| Formula | Method | Si-Si distance to the leaving ligand in the reactant [Å] | Total bond order to the leaving ligand (Wiberg-Mayer analysis) | Relaxed force constant (1/compliance constant) of the scissile bond [N/m] | Unrelaxed electronic dissociation energy [kJ mol⁻¹] |
|---|---|---|---|---|---|
| the gas-phase reaction Si(SiH3)(NMe2)3 → Si(NMe2)3 + SiH3 | PBE0-D3(BJ) | 2.357 | 0.87 | 157 | 328 |